Computed values

The (11-20) surface of Pb5S3SeTe [R3m] (8.6 Å film) was studied in r2SCAN, where its ionization energy equals 4.81 eV. A thin film exposing the (010) face of YScInN<sub>3</sub> (about 7 Å thick (on the ordered crystal's own axes)) was studied in RPBE, where its ionization energy equals 3.73 eV. A (010)-oriented surface of Ta<sub>2</sub>O<sub>5</sub> [Pmmn] (13.1 Å film) was studied in PBE, where its ionization energy equals 5.61 eV. A (11-20)-oriented surface of BaTlSiH [P3m1] (9.0 Å film) was studied in PBEsol, where its ionization energy equals 3.79 eV. Within HSE06@PBE, a (10-10)-oriented surface of wurtzite SiGe (16.9 Å film, hydrogen-capped) is found to have an ionization energy of 4.64 eV. A (010)-oriented surface of baddeleyite-type TiO<sub>2</sub> [P2<sub>1</sub>/c] (7.3 Å film) was studied in PBE, where its ionization energy equals 5.69 eV. When TiO2 (phase not stated) is measured, the ionisation energy is 7.3 eV. A freestanding sheet of Sb<sub>2</sub>Te<sub>3</sub> [R-3m] (3 layers) was studied in PBE+D3(BJ), where its ionization energy equals 4.54 eV. A neutral vacant platinum site (Va<sub>Pt</sub>) in a sheet of PtS<sub>2</sub> (under +2% of biaxial strain in its plane, 36-atom cell) was studied in HSE06@PBE, where its ionization energy equals 6.25 eV. A thin film exposing the (001) face of ScN (about 14 Å thick, with In for the outermost Sc) was studied in PBE, where its ionization energy equals 4.00 eV. Within HSE06@PBE, a (10-11)-oriented surface of CaZn<sub>2</sub>As<sub>2</sub> [P-3m1] (9.7 Å film) is found to have an ionization energy of 5.08 eV. Within r2SCAN, a (11-20)-oriented surface of Cd<sub>4</sub>ZnTe<sub>5</sub> [R3m] (9.1 Å film) is found to have an ionization energy of 5.55 eV. A (110)-oriented surface of sinoite (Si<sub>2</sub>N<sub>2</sub>O) (14.2 Å film) was studied in HSE06@PBE, where its ionization energy equals 7.67 eV. A freestanding sheet of Bi<sub>4</sub>SSe<sub>3</sub>Te<sub>2</sub> [C2/m] (2 layers) was studied in PBE0@PBE, where its ionization energy equals 5.68 eV. Within revTPSS, a freestanding sheet of SnBiSbTe<sub>4</sub> [R3m] (1 layer) (remark: doubtful) is found to have an ionization energy of 5.02 eV. A (100)-oriented surface of ZrGeO<sub>4</sub> [I-4m2] (7.6 Å film) was studied in PBE, where its ionization energy equals 6.61 eV. A freestanding sheet of GeSb<sub>2</sub>S<sub>2</sub>Te<sub>2</sub> [R3m] (2 layers) was studied in rSCAN (remark: doubtful), where its ionization energy equals 4.13 eV.